First-principles data

Task: estimate the PBEsol ΔSCF on r²SCAN geometries result for an As vacancy defect (Vac_As) in AlAs (charge +3, atom: As with 4 Al at 2.39 to 2.51 Å, 4.1 Å from the defect) (remark: such values missed their lab check).
Answer: As 3d core-level binding energy shift from the defect-free crystal 0.95 eV

Q: What does HSE06 ΔSCF on r²SCAN geometries give for Cl incorporated on the As sublattice (Cl_As) in GaAs (charge 0, atom: As with 4 Ga at 2.46 to 2.79 Å, 3.8 Å from the defect) (remark: such values missed their lab check; one k-point can split like atoms by about 0.3 eV)?
A: The As 3d core-level binding energy shift from the defect-free crystal is -0.14 eV.

Q: What does r²SCAN ΔSCF give for As incorporated on the Zr sublattice (As_Zr) in monoclinic ZrO2 (charge -1, atom: As with 3 O at 1.82 to 1.86 Å, part of the defect) (remark: such values missed their lab check)?
A: The As 3d binding energy minus that of arsenic substituting for zirconium in charge state +1 is -1.68 eV, the initial-state contribution to the As 3d core-level shift relative to substitutional As on the Zr site in charge state +1 is -2.28 eV and the final-state relaxation contribution to the As 3d BE shift (reference: As on the Zr sublattice at charge +1) is 0.60 eV.

Task: estimate the r²SCAN ΔSCF result for As incorporated on the Si sublattice complexed with Hf incorporated on the Si sublattice (As_Si–Hf_Si) in low quartz (SiO2) (charge +1, atom: As with 4 O at 1.67 to 1.68 Å, part of the defect) (remark: such values missed their lab check).
Answer: As 3d binding energy minus that of arsenic substituting for silicon in charge state +1 -0.33 eV, initial-state contribution to the As 3d core-level shift relative to substitutional As on the Si site in charge state +1 -0.29 eV and final-state relaxation contribution to the As 3d BE shift (reference: As on the Si sublattice at charge +1) -0.04 eV

Q: What does PBEsol ΔSCF on HSE06 geometries give for an As atom (bonded to 2 Ga at 2.42 to 2.49 Å and 2 In at 2.64 to 2.66 Å; 4.0 Å from the defect's centre; 7.8 Å into the In0.5Ga0.5As from the interface) at an As vacancy (charge +1; 7.9 Å into the In0.5Ga0.5As from the interface) in a stack of Al2O3/cation-terminated In0.5Ga0.5As(001) (remark: atoms' shifts narrowly missed their lab check; one small model of the interface; the alloy is an ordered stand-in)?
A: The ΔBE(As 3d) vs. the interior average of defect-free In0.5Ga0.5As is 0.34 eV, the As 3d core-level shift in the initial-state approximation, relative to the average for atoms inside the In0.5Ga0.5As in the absence of the defect is 0.37 eV and the contribution of final-state effects to the arsenic 3d XPS peak shift from the mean position inside the In0.5Ga0.5As without the defect is -0.03 eV.

Q: What does PBEsol ΔSCF on HSE06 geometries give for the mean line of the regular As atoms inside the Al0.25Ga0.75As in a stack of pseudomorphic Al0.25Ga0.75As/GaAs(001) (remark: one small model of the interface; the alloy is an ordered stand-in; includes this model's interface dipole)?
A: The core-level shift (CLS) of As 3d from its mean binding energy at interior sites of the GaAs is -0.03 eV.

Task: estimate the r²SCAN ΔSCF result for As incorporated on the N sublattice complexed with a N vacancy defect (As_N–Vac_N) in GaN (charge -1, atom: As with 4 Ga at 2.27 to 2.33 Å, part of the defect) (remark: such values missed their lab check).
Answer: As 3d binding energy minus that of arsenic substituting for gallium in charge state +2 -5.33 eV, initial-state contribution to the As 3d core-level shift relative to substitutional As on the Ga site in charge state +2 -5.29 eV and final-state relaxation contribution to the As 3d BE shift (reference: As on the Ga sublattice at charge +2) -0.04 eV

Task: estimate the HSE06 ΔSCF on r²SCAN geometries result for a vacancy of B next to interstitial H in cubic BAs in F-43m (charge -2, atom: As with 1 H at 1.52 Å and 3 B at 2.05 Å, 1.5 Å from the defect) (remark: such values missed their lab check).
Answer: As 3d core-level binding energy shift from the defect-free crystal -0.88 eV

Task: estimate the PBEsol ΔSCF on HSE06 geometries result for an As atom (bonded to 2 Ga at 2.49 Å and 2 In at 2.62 Å; 9.5 Å into the In0.5Ga0.5As from the interface) in a stack of pseudomorphic In0.5Al0.5As/In0.5Ga0.5As(001) (remark: atoms' shifts narrowly missed their lab check; one small model of the interface; the alloy is an ordered stand-in).
Answer: core-level shift (CLS) of As 3d from its mean binding energy at interior sites of the In0.5Ga0.5As 0.00 eV, ΔE_B(As 3d, initial state) relative to the In0.5Ga0.5As interior mean 0.00 eV and final-state contribution to the As 3d core-level shift relative to the mean line inside the In0.5Ga0.5As 0.00 eV

Task: estimate the HSE06 ΔSCF on r²SCAN geometries result for As on a lattice site complexed with B on a lattice site (As_Si–B_Si) in Si (charge 0, atom: As with 1 B at 2.19 Å and 3 Si at 2.44 Å, part of the defect) (remark: such values missed their lab check; one k-point can split like atoms by about 0.3 eV).
Answer: As 3d binding energy minus that of arsenic substituting for silicon in charge state +1 -0.38 eV

Q: What does PBEsol ΔSCF on r²SCAN geometries give for As on a lattice site complexed with a H interstitial defect (As_C–H_i) in cubic diamond (C) (charge 0, atom: As with 1 H at 1.44 Å and 4 C at 1.79 to 1.84 Å, part of the defect) (remark: such values missed their lab check)?
A: The As 3d binding energy minus that of arsenic substituting for carbon in charge state +1 is -2.59 eV.

Task: estimate the r²SCAN ΔSCF result for As on a lattice site complexed with P on a lattice site (As_Ge–P_Ge) in Ge (at the measured lattice, charge 0, atom: As with 3 Ge at 2.47 Å, part of the defect) (remark: such values missed their lab check; one k-point can split like atoms by about 0.3 eV).
Answer: As 3d binding energy minus that of arsenic substituting for germanium in charge state +1 -0.99 eV, initial-state contribution to the As 3d core-level shift relative to substitutional As on the Ge site in charge state +1 -1.06 eV and final-state relaxation contribution to the As 3d BE shift (reference: As on the Ge sublattice at charge +1) 0.07 eV

Task: estimate the HSE06 ΔSCF on r²SCAN geometries result for As on Si's site next to a vacancy of C in 4H-SiC in P63mc (4H polytype, charge -1, on the C site with 4 Si at 1.89 Å and the Si site with 4 C at 1.89 to 1.90 Å, atom: As with 3 C at 1.99 to 2.00 Å, part of the defect) (remark: such values missed their lab check).
Answer: As 3d binding energy minus that of arsenic substituting for silicon in charge state +1 -2.18 eV

Q: What does HSE06 ΔSCF on r²SCAN geometries give for As on O's site in α-Al2O3 in R-3c (charge -1, atom: As with 4 Al at 2.13 to 2.21 Å, part of the defect) (remark: such values missed their lab check)?
A: The As 3d binding energy minus that of arsenic substituting for aluminum in charge state +2 is -9.04 eV.

Task: estimate the HSE06 ΔSCF on r²SCAN geometries result for As incorporated on the Ge sublattice complexed with N incorporated on the O sublattice (As_Ge–N_O) in rutile GeO2 (charge 0, atom: As with 1 N at 1.78 Å and 5 O at 1.85 to 1.90 Å, part of the defect) (remark: such values missed their lab check).
Answer: As 3d binding energy minus that of arsenic substituting for germanium in charge state +1 -0.88 eV

Task: estimate the HSE06 ΔSCF on r²SCAN geometries result for O incorporated on the As sublattice (O_As) in CuAu-I ordered In0.5Ga0.5As in P-4m2 (In and Ga in alternate (001) planes (the real alloy is mostly random), charge +1, atom: As with 2 Ga at 2.41 to 2.49 Å and 2 In at 2.64 to 2.66 Å, 4.6 Å from the defect) (remark: such values missed their lab check; one k-point can split like atoms by about 0.3 eV).
Answer: As 3d core-level binding energy shift from the defect-free crystal 0.38 eV

Q: What does HSE06 ΔSCF on r²SCAN geometries give for As incorporated on the Zn sublattice (As_Zn) in ZnO (charge +1, atom: As with 3 O at 1.84 Å, part of the defect) (remark: such values missed their lab check)?
A: The As 3d binding energy minus that of arsenic substituting for zinc in charge state +3 is -2.12 eV.

Task: estimate the HSE06 ΔSCF on r²SCAN geometries result for As incorporated on the Al sublattice (As_Al) in AlN (charge -2, atom: As with 3 N at 2.02 to 2.50 Å, part of the defect) (remark: such values missed their lab check).
Answer: As 3d binding energy minus that of arsenic substituting for aluminum in charge state +2 -5.68 eV

Q: What does HSE06 ΔSCF give for an As atom (bonded to 2 Al at 2.42 to 2.47 Å and 2 Ga at 2.55 to 2.56 Å; 0.7 Å into the GaAs from the interface) in a stack of Al2O3 on GaAs(001) (As-term.) (remark: atoms' shifts narrowly missed their lab check; one small model of the interface)?
A: The core-level shift (CLS) of As 3d from its mean binding energy at interior sites of the GaAs is 0.31 eV.